{"formula": "rhombohedral YOF", "sg": "R-3m", "case": "point defect Si_O", "xc": "DD-RSH-CAM", "remark": "this charge state isn't settled", "nearest-neighbour Si–Y distance, charge state -1 [Å]": 2.57, "displacement of Si from the lattice site in charge state -1 [Å]": 0.52, "nearest-neighbour Si–Y distance, charge state -2 [Å]": 2.56, "displacement of Si from the lattice site in charge state -2 [Å]": 0.65, "nearest-neighbour Si–Y distance, charge state -3 [Å]": 2.56, "displacement of Si from the lattice site in charge state -3 [Å]": 0.66}